DFT results

Calculations on hcp-Ru(10-10) slab with one S atom adsorbed per supercell (cut with its top layer 0.78 Å above the next, 92 Å² surface cell) with PBEsol + Boltzmann transport (remark: the same calculation in r2SCAN missed its lab check) yield a degree of diffuse electron scattering, 1 - p (0 when purely specular) of 0.636, a ⟨Δρ·d⟩ per surface, average over current directions, thick film of 4.31 μΩ cm nm, a resistivity increase due to surface scattering times film thickness, per surface, for thick films carrying current along [1-210] of 5.33 μΩ cm nm, a resistivity increase due to surface scattering times film thickness, per surface, for thick films carrying current along [0001] of 3.29 μΩ cm nm, a σ_d (diffuse scattering, per defect) of 17.7 Å² and an increase in ρt over the clean surface, normalized to 1 defect per nm² of 1.20 μΩ cm nm.
With PBEsol + SOC + Boltzmann transport, we obtain for H-adsorbed bcc W(100), 1 H atom per simulation cell (161 Å² surface cell) (remark: the same calculation in r2SCAN missed its lab check; the bare face reconstructs in this cell) a degree of diffuse electron scattering, 1 - p (0 when purely specular) of 0.494, a dρ/d(1/t) per surface in the thick-film limit of 9.98 μΩ cm nm, a σ_d (diffuse scattering, per defect) of 11.5 Å² and an increase in ρt over the clean surface, normalized to 1 defect per nm² of 2.31 μΩ cm nm.